First-principles data

We ran HSE06+SOC on conduction electrons in ZrSc2Ag2S6 (space group P-31m) and found that its thermopower S with 1e+18 carriers/cm³ at 900 K is -709 μV K⁻¹, its thermopower S with 1e+19 carriers/cm³ at 900 K is -511 μV K⁻¹, its thermopower S with 1e+20 carriers/cm³ at 900 K is -315 μV K⁻¹ and its thermopower S with 1e+21 carriers/cm³ at 900 K is -137 μV K⁻¹.
We ran HSE06+SOC on conduction electrons in ZrAs2O7 (space group C2/c) and found that its thermopower S with 1e+18 carriers/cm³ at 900 K is -711 μV K⁻¹, its thermopower S with 1e+19 carriers/cm³ at 900 K is -513 μV K⁻¹, its thermopower S with 1e+20 carriers/cm³ at 900 K is -316 μV K⁻¹ and its thermopower S with 1e+21 carriers/cm³ at 900 K is -128 μV K⁻¹.
We ran HSE06+SOC on p-type conduction in La2GeI2 (space group R-3m) and found that its thermopower S with 1e+18 carriers/cm³ at 900 K is -216 μV K⁻¹, its thermopower S with 1e+19 carriers/cm³ at 900 K is 15 μV K⁻¹, its thermopower S with 1e+20 carriers/cm³ at 900 K is 364 μV K⁻¹ and its thermopower S with 1e+21 carriers/cm³ at 900 K is 192 μV K⁻¹.
We ran r²SCAN+SOC on p-type conduction in Rh3YSi2 (space group P6/mmm) (remark: The undoped crystal's own electrons and holes change the coefficient by 10 μV/K or more up to 10²¹ per cm³ at 300 K, up to 10²¹ at 600 K and up to 10²¹ at 900 K, and the second set's often at heavier doping and lower temperature too. Those values, of which some even have their sign reversed, hang on the overlap, and on giving electrons and holes the same relaxation time. HSE06 gives these bands no gap) and found that its thermopower S with 1e+18 carriers/cm³ at 900 K is -7 μV K⁻¹, its thermopower S with 1e+19 carriers/cm³ at 900 K is -7 μV K⁻¹, its thermopower S with 1e+20 carriers/cm³ at 900 K is -7 μV K⁻¹ and its thermopower S with 1e+21 carriers/cm³ at 900 K is -4 μV K⁻¹.
We ran HSE06+SOC on conduction electrons in SnCdCu2Te3Se (space group Cm) and found that its thermopower S with 1e+18 carriers/cm³ at 900 K is -238 μV K⁻¹, its thermopower S with 1e+19 carriers/cm³ at 900 K is -282 μV K⁻¹ and its thermopower S with 1e+20 carriers/cm³ at 900 K is -135 μV K⁻¹.
When p-type conduction in MgBi2Te4 (space group R-3m) is calculated with HSE06+SOC, the thermopower S with 1e+18 carriers/cm³ at 900 K is -52 μV K⁻¹, the thermopower S with 1e+19 carriers/cm³ at 900 K is 155 μV K⁻¹, the thermopower S with 1e+20 carriers/cm³ at 900 K is 244 μV K⁻¹ and the thermopower S with 1e+21 carriers/cm³ at 900 K is 137 μV K⁻¹.
We ran r²SCAN+SOC on conduction electrons in Sc2O2S (space group P6_3/mmc) and found that its thermopower S with 1e+18 carriers/cm³ at 900 K is -673 μV K⁻¹, its thermopower S with 1e+19 carriers/cm³ at 900 K is -475 μV K⁻¹, its thermopower S with 1e+20 carriers/cm³ at 900 K is -280 μV K⁻¹ and its thermopower S with 1e+21 carriers/cm³ at 900 K is -110 μV K⁻¹.
When conduction electrons in ilmenite-type MgGeO3 (space group R-3) is calculated with HSE06+SOC, the thermopower S with 1e+18 carriers/cm³ at 900 K is -503 μV K⁻¹, the thermopower S with 1e+19 carriers/cm³ at 900 K is -307 μV K⁻¹ and the thermopower S with 1e+20 carriers/cm³ at 900 K is -132 μV K⁻¹.
We ran HSE06+SOC on conduction electrons in Cd2Ge2As3P (space group C2) and found that its thermopower S with 1e+18 carriers/cm³ at 900 K is -299 μV K⁻¹ and its thermopower S with 1e+19 carriers/cm³ at 900 K is -138 μV K⁻¹.
We ran r²SCAN+SOC on holes in CaGa2S4 (space group Cccm) and found that its thermopower S with 1e+18 carriers/cm³ at 900 K is 737 μV K⁻¹, its thermopower S with 1e+19 carriers/cm³ at 900 K is 539 μV K⁻¹, its thermopower S with 1e+20 carriers/cm³ at 900 K is 341 μV K⁻¹ and its thermopower S with 1e+21 carriers/cm³ at 900 K is 153 μV K⁻¹.
We ran r²SCAN+SOC on conduction electrons in chalcopyrite CuBSe2 (space group I-42d) and found that its thermopower S with 1e+18 carriers/cm³ at 900 K is -628 μV K⁻¹, its thermopower S with 1e+19 carriers/cm³ at 900 K is -432 μV K⁻¹, its thermopower S with 1e+20 carriers/cm³ at 900 K is -256 μV K⁻¹ and its thermopower S with 1e+21 carriers/cm³ at 900 K is -124 μV K⁻¹.
We ran r²SCAN+SOC on p-type conduction in WCu2S4 (space group P-42m) and found that its thermopower S with 1e+18 carriers/cm³ at 900 K is 771 μV K⁻¹, its thermopower S with 1e+19 carriers/cm³ at 900 K is 577 μV K⁻¹, its thermopower S with 1e+20 carriers/cm³ at 900 K is 380 μV K⁻¹ and its thermopower S with 1e+21 carriers/cm³ at 900 K is 189 μV K⁻¹.
We ran r²SCAN+SOC on p-type conduction in ZnMg3O4 (space group Cm) and found that its thermopower S with 1e+18 carriers/cm³ at 900 K is 855 μV K⁻¹, its thermopower S with 1e+19 carriers/cm³ at 900 K is 657 μV K⁻¹, its thermopower S with 1e+20 carriers/cm³ at 900 K is 458 μV K⁻¹ and its thermopower S with 1e+21 carriers/cm³ at 900 K is 262 μV K⁻¹.
When p-type conduction in fluorapatite (Ca5P3O12F) is calculated with r²SCAN+SOC (remark: The holes are so heavy that they may hop rather than move in bands, which the calculation assumes), the thermopower S with 1e+18 carriers/cm³ at 900 K is 849 μV K⁻¹, the thermopower S with 1e+19 carriers/cm³ at 900 K is 651 μV K⁻¹, the thermopower S with 1e+20 carriers/cm³ at 900 K is 453 μV K⁻¹ and the thermopower S with 1e+21 carriers/cm³ at 900 K is 256 μV K⁻¹.
We ran r²SCAN+SOC on p-type conduction in Re2SbO6 (space group C2/c) (remark: The undoped crystal's own electrons and holes change the coefficient by 10 μV/K or more up to 10²¹ per cm³ at 300 K, up to 10²¹ at 600 K and up to 10²¹ at 900 K, and the second set's often at heavier doping and lower temperature too. Those values, of which some even have their sign reversed, hang on the overlap, and on giving electrons and holes the same relaxation time. r2SCAN can close a real gap. HSE06 gives these bands no gap) and found that its thermopower S with 1e+18 carriers/cm³ at 900 K is -14 μV K⁻¹, its thermopower S with 1e+19 carriers/cm³ at 900 K is -14 μV K⁻¹, its thermopower S with 1e+20 carriers/cm³ at 900 K is -15 μV K⁻¹ and its thermopower S with 1e+21 carriers/cm³ at 900 K is -24 μV K⁻¹.
We ran r²SCAN+SOC on p-type conduction in γ-zirconium phosphate (Zr(H2PO4)(PO4)·2H2O) (remark: The holes are so heavy that they may hop rather than move in bands, which the calculation assumes) and found that its thermopower S with 1e+18 carriers/cm³ at 900 K is 828 μV K⁻¹, its thermopower S with 1e+19 carriers/cm³ at 900 K is 630 μV K⁻¹, its thermopower S with 1e+20 carriers/cm³ at 900 K is 431 μV K⁻¹ and its thermopower S with 1e+21 carriers/cm³ at 900 K is 232 μV K⁻¹.
We ran r²SCAN+SOC on electrons in SbB2O4F (space group P32) and found that its thermopower S with 1e+18 carriers/cm³ at 900 K is -780 μV K⁻¹, its thermopower S with 1e+19 carriers/cm³ at 900 K is -581 μV K⁻¹, its thermopower S with 1e+20 carriers/cm³ at 900 K is -383 μV K⁻¹ and its thermopower S with 1e+21 carriers/cm³ at 900 K is -186 μV K⁻¹.
When p-type conduction in Zn2LaPN4 (space group I-42m) is calculated with HSE06+SOC, the thermopower S with 1e+18 carriers/cm³ at 900 K is 778 μV K⁻¹, the thermopower S with 1e+19 carriers/cm³ at 900 K is 580 μV K⁻¹, the thermopower S with 1e+20 carriers/cm³ at 900 K is 385 μV K⁻¹ and the thermopower S with 1e+21 carriers/cm³ at 900 K is 205 μV K⁻¹.
We ran r²SCAN+SOC on holes in Sc2GeO5 (space group C2/c) and found that its thermopower S with 1e+18 carriers/cm³ at 900 K is 747 μV K⁻¹, its thermopower S with 1e+19 carriers/cm³ at 900 K is 548 μV K⁻¹, its thermopower S with 1e+20 carriers/cm³ at 900 K is 350 μV K⁻¹ and its thermopower S with 1e+21 carriers/cm³ at 900 K is 152 μV K⁻¹.
We ran HSE06+SOC on conduction electrons in thortveitite-type In2Si2O7 and found that its thermopower S with 1e+18 carriers/cm³ at 900 K is -514 μV K⁻¹, its thermopower S with 1e+19 carriers/cm³ at 900 K is -318 μV K⁻¹ and its thermopower S with 1e+20 carriers/cm³ at 900 K is -140 μV K⁻¹.
When electrons in YScW2N6 (space group C2/c) is calculated with HSE06+SOC, the thermopower S with 1e+18 carriers/cm³ at 900 K is -719 μV K⁻¹, the thermopower S with 1e+19 carriers/cm³ at 900 K is -521 μV K⁻¹, the thermopower S with 1e+20 carriers/cm³ at 900 K is -324 μV K⁻¹ and the thermopower S with 1e+21 carriers/cm³ at 900 K is -140 μV K⁻¹.
We ran r²SCAN+SOC on p-type conduction in Pb2AgBr5 (space group C2/c) and found that its thermopower S with 1e+18 carriers/cm³ at 900 K is 653 μV K⁻¹, its thermopower S with 1e+19 carriers/cm³ at 900 K is 455 μV K⁻¹, its thermopower S with 1e+20 carriers/cm³ at 900 K is 257 μV K⁻¹ and its thermopower S with 1e+21 carriers/cm³ at 900 K is 79 μV K⁻¹.
We ran r²SCAN+SOC on p-type conduction in Cs3IO5 (space group Cmcm) (remark: The holes are so heavy that they may hop rather than move in bands, which the calculation assumes) and found that its thermopower S with 1e+18 carriers/cm³ at 900 K is 825 μV K⁻¹, its thermopower S with 1e+19 carriers/cm³ at 900 K is 627 μV K⁻¹, its thermopower S with 1e+20 carriers/cm³ at 900 K is 428 μV K⁻¹ and its thermopower S with 1e+21 carriers/cm³ at 900 K is 225 μV K⁻¹.
When conduction electrons in SrSF (space group Cmce) is calculated with r²SCAN+SOC, the thermopower S with 1e+18 carriers/cm³ at 900 K is -804 μV K⁻¹, the thermopower S with 1e+19 carriers/cm³ at 900 K is -606 μV K⁻¹, the thermopower S with 1e+20 carriers/cm³ at 900 K is -407 μV K⁻¹ and the thermopower S with 1e+21 carriers/cm³ at 900 K is -203 μV K⁻¹.
When conduction electrons in Ga2SrO4 (space group P2_1/c) is calculated with HSE06, the thermopower S with 1e+18 carriers/cm³ at 900 K is -512 μV K⁻¹, the thermopower S with 1e+19 carriers/cm³ at 900 K is -316 μV K⁻¹ and the thermopower S with 1e+20 carriers/cm³ at 900 K is -139 μV K⁻¹.
When p-type conduction in PdBa2F6 (space group Cmce) is calculated with HSE06+SOC (remark: The holes are so heavy that they may hop rather than move in bands, which the calculation assumes), the thermopower S with 1e+18 carriers/cm³ at 900 K is 810 μV K⁻¹, the thermopower S with 1e+19 carriers/cm³ at 900 K is 612 μV K⁻¹, the thermopower S with 1e+20 carriers/cm³ at 900 K is 413 μV K⁻¹ and the thermopower S with 1e+21 carriers/cm³ at 900 K is 208 μV K⁻¹.
We ran r²SCAN+SOC on p-type conduction in ZrHfCa2N4 (space group P2/m) (remark: The undoped crystal's own electrons and holes change the coefficient by 10 μV/K or more up to 10¹⁸ per cm³ at 900 K, and the second set's often at heavier doping and lower temperature too. Those values hang on the gap, and on giving electrons and holes the same relaxation time. r2SCAN usually makes a gap too narrow. HSE06 gives these bands a gap of 1.37 eV) and found that its thermopower S with 1e+18 carriers/cm³ at 900 K is 252 μV K⁻¹, its thermopower S with 1e+19 carriers/cm³ at 900 K is 432 μV K⁻¹, its thermopower S with 1e+20 carriers/cm³ at 900 K is 252 μV K⁻¹ and its thermopower S with 1e+21 carriers/cm³ at 900 K is 122 μV K⁻¹.
We ran HSE06+SOC on holes in LiTa3O8 (space group P21/c) and found that its thermopower S with 1e+18 carriers/cm³ at 900 K is 810 μV K⁻¹, its thermopower S with 1e+19 carriers/cm³ at 900 K is 611 μV K⁻¹, its thermopower S with 1e+20 carriers/cm³ at 900 K is 413 μV K⁻¹ and its thermopower S with 1e+21 carriers/cm³ at 900 K is 221 μV K⁻¹.
When electrons in brookite TiO2 (space group Pbca) is calculated with HSE06+SOC, the thermopower S with 1e+18 carriers/cm³ at 900 K is -704 μV K⁻¹, the thermopower S with 1e+19 carriers/cm³ at 900 K is -506 μV K⁻¹, the thermopower S with 1e+20 carriers/cm³ at 900 K is -309 μV K⁻¹ and the thermopower S with 1e+21 carriers/cm³ at 900 K is -126 μV K⁻¹.
When electrons in Nb3TeI7 (space group P3m1) is calculated with r²SCAN+SOC (remark: The undoped crystal's own electrons and holes change the coefficient by 10 μV/K or more up to 10¹⁸ per cm³ at 600 K and up to 10¹⁹ at 900 K, and the second set's often at heavier doping and lower temperature too. Those values hang on the gap, and on giving electrons and holes the same relaxation time. r2SCAN usually makes a gap too narrow. HSE06 gives these bands a gap of 1.08 eV), the thermopower S with 1e+18 carriers/cm³ at 900 K is -244 μV K⁻¹, the thermopower S with 1e+19 carriers/cm³ at 900 K is -292 μV K⁻¹, the thermopower S with 1e+20 carriers/cm³ at 900 K is -284 μV K⁻¹ and the thermopower S with 1e+21 carriers/cm³ at 900 K is -98 μV K⁻¹.
We ran r²SCAN+SOC on conduction electrons in Bi2Ba3Te2S4 (space group R-3m) (remark: The undoped crystal's own electrons and holes change the coefficient by 10 μV/K or more up to 10¹⁸ per cm³ at 600 K and up to 10¹⁹ at 900 K, and the second set's often at heavier doping and lower temperature too. Those values hang on the gap, and on giving electrons and holes the same relaxation time. r2SCAN usually makes a gap too narrow. HSE06 gives these bands a gap of 0.33 eV) and found that its thermopower S with 1e+18 carriers/cm³ at 900 K is -134 μV K⁻¹, its thermopower S with 1e+19 carriers/cm³ at 900 K is -166 μV K⁻¹ and its thermopower S with 1e+20 carriers/cm³ at 900 K is -101 μV K⁻¹.
We ran HSE06+SOC on holes in TaO(PO4) (space group Pnma) and found that its thermopower S with 1e+18 carriers/cm³ at 900 K is 767 μV K⁻¹, its thermopower S with 1e+19 carriers/cm³ at 900 K is 568 μV K⁻¹, its thermopower S with 1e+20 carriers/cm³ at 900 K is 370 μV K⁻¹ and its thermopower S with 1e+21 carriers/cm³ at 900 K is 166 μV K⁻¹.